{"compound": "monoclinic ZrO2", "system": "Cd_Zr, net spin 1 μB at charge -1 and 0 μB at charge -2", "method": "HSE06", "remark": "one charge is never the lowest (negative U)", "mass-weighted displacement ΔQ between the charge states (-1/-2) [amu^½ Å]": 2.58, "largest displacement of an atom between the charge states (-1/-2) [Å]": 0.21}
{"compound": "unsupported (010) nanosheet comprising 6 cationic layers of orthorhombic Pca21-HfO2", "system": "polar axis c, 2×1 cell, bare, doped with 2 N for O and 1 O vacancy per 53 Å² cell, dopants in the middle layers", "method": "r²SCAN+rVV10", "remark": "not checked against measurements; the doped film is only metastable; includes a rearrangement of a face", "solution energy (taking up NH3 and giving off H2O) [eV per N]": 2.872}